| crystal | symmetry | system | functional | remark | result |
|---|---|---|---|---|---|
| Ti2GeC MAX phase | P63/mmc | structure optimized with r2SCAN | r2SCAN with spin–orbit coupling + Boltzmann transport with a constant relaxation time | the same calculation in r2SCAN missed its lab check on Hall coefficients for a constant mean free path; a component's sign depends on the scattering that is assumed | weak-field ordinary Hall coefficient at 295 K with the magnetic field along the a axis -3.91 ×10⁻¹⁰ m³/C; weak-field ordinary Hall constant at 295 K for a c-axis field (positive if hole-like) -1.09 ×10⁻¹⁰ m³/C; ordinary Hall coefficient R0 in the weak-field limit at 295 K, averaged over directions (negative for electron-like carriers) -2.97 ×10⁻¹⁰ m³/C |
| (11-26) twin grain boundary in WC-structure TaN | - | - | DFT-PBEsol | not checked against measurements | GB energy 2.737 J/m² |